Computed values

InAlP2 in P-4m2, Be on In's site, with the pure elements as reservoirs / r²SCAN with HSE06 band edges (remark: not checked against measurements) / formation energy with the Fermi level at midgap: 0.28 eV / most stable charge state with the Fermi level at midgap: -1 e
bare (0001)-oriented Ru, band of the antisymmetric deformation of CH3 bonded to Si (mixed with the antisymmetric deformation of CH3 bonded to Ru and Si; 2 modes per cell) at the reacting site after the step SiHMe3 → SiMe3* + H*, supercell cross-section 1.0 nm² / r²SCAN+rVV10 (remark: such values missed their lab check in r2SCAN+rVV10; the product may have lower forms) / intensity-weighted average harmonic wavenumber: 1440 1/cm / harmonic frequency with H replaced by D: 1041 1/cm
AlN, Al-site Si neighboring Al-site Ti, charge -1, spin 3/2, about C1 symmetry, nucleus: Ti with 4 N at 2.07 to 2.24 Å, part of the defect and with the most spin / DD-PBE0 on HSE06 geometries (remark: transition-metal guests' couplings missed their lab check; much of the isotropic part may be the PAW potential's error; the orbital term is left out, and may be large) / isotropic part of the ⁴⁷Ti hyperfine tensor: 10.3 MHz
H-covered GaN(000-1), reaction AlCH3(g) → AlCH3* (adsorption of a growth species), H on three top atoms in four, 1.05 nm² cell / rev-vdW-DF2//r²SCAN+rVV10 (remark: not checked against measurements) / adsorbate binding energy Eb (negative if bound): -1.55 eV
amorphous indium zinc oxide with an atomic In:Zn ratio of 1:3, Zn atom (neighbours O at 1.97, 1.99 and 2.03 Å; H at 1.59 Å; nearest metal Zn at 2.75 Å; 1.59 Å from the defect) at an O vacancy with one H 3.9 Å away (charge -1; as H on metal; the missing O was bonded to 1 In and 3 Zn; the metals nearest to the vacant site are Zn at 1.5 Å, Zn at 1.7 Å, Zn at 1.8 Å, Zn at 2.6 Å and Zn at 2.9 Å) / LAK on r²SCAN geometries (remark: such values missed their lab check; a learned potential made the glass; metals trap two of the electrons, and in HSE06 such forms are almost never as stable as charge +1) / ⁶⁷Zn C_Q: -23.4 MHz / asymmetry parameter η of the electric field gradient tensor: 0.17
hydroxylated α-Al2O3(0001) surface with 15.3 bridging OH groups per nm², band of the Mo-Cl stretch of Cl bonded to Mo (mixed with the skeletal bend at Mo bonded to three Cl and two O; the higher in wavenumber of 2 such; 2 modes per cell) at the reacting site after the step O-MoCl4* + H2O → O-MoCl3(OH)* + HCl (earlier: MoCl5 binds at O-H and loses Cl as HCl), supercell cross-section 1.4 nm² / DFT-PBEsol (remark: not checked against measurements; the product may have lower forms; less sure, as it couples to atoms that were held) / integrated IR absorption intensity per cell, polarised along the surface normal: 11 km/mol
zircon-type HfSiO4, Si-site B neighboring O-site F, charge +1, spin 1/2, about Cs symmetry, nucleus: B with 3 O at 1.35 to 1.43 Å, part of the defect, 1.43 Å from the atom with the most spin / DFT-HSE06 (remark: in a test radical the isotropic part was over 25% off the all-electron value) / isotropic ¹¹B hyperfine coupling constant: -28.1 MHz / ¹¹B anisotropic hyperfine constant b (A∥ = a + 2b): 4.40 MHz
the aqueous cleavage of the Sn-O bond of Sn(OH)3-OSn(OH)3 (a cluster model of SnO2) by F⁻, 6 further explicit waters, etchant at 1 mol/L, a path on which the metal first binds the new group / r²SCAN-D4/SMD//B3LYP-D4 (remark: this method missed its lab check; includes the metal's uptake of water; the metal may hold too few waters; forms with a further bridge, which can be much lower, were left out) / G(TS1) − G(separated reactants) for Sn–F formation at 25 °C: -96.6 kJ mol⁻¹ / G(intermediate) − G(separated reactants) at 25 °C (bond intact, new non-aqua ligand on the metal): -156.3 kJ mol⁻¹ / G(product complex) − G(separated reactants) at 25 °C: -143.1 kJ mol⁻¹